Compound	Case	Functional	Remark	Result
interstitial H in amorphous In-Ga-Zn oxide (In:Ga:Zn = 1:1:2)	Fermi level at the conduction band minimum, against ½H2	DD-PBE0	a learned potential made the glass; the activation energy is too high, to judge by measurements	sample-to-sample σ of the lowest-site formation energy plus long-range migration barrier, q = +1 0.07 eV
interstitial H in amorphous InGaZnO4 (cooled at 3 K/ps)	Fermi level at the conduction band minimum, against ½H2	HSE06 (relaxed in HSE06)	a learned potential made the glass; the activation energy is too high, to judge by measurements	sample-to-sample σ of the lowest-site formation energy plus long-range migration barrier, q = +1 0.06 eV
V_O in a-In-Zn-O (In:Zn = 5:1)	EF at the CBM, referenced to ½O2	r2SCAN	a learned potential made the glass; not checked against measurements	sample-to-sample σ of the lowest-site formation energy plus long-range migration barrier, q = +2 0.31 eV
V_O in a-Ga-Zn-O (Ga:Zn = 1:1)	EF at the CBM, referenced to ½O2	r2SCAN	a learned potential made the glass; not checked against measurements	sample-to-sample σ of the lowest-site formation energy plus long-range migration barrier, q = +2 0.17 eV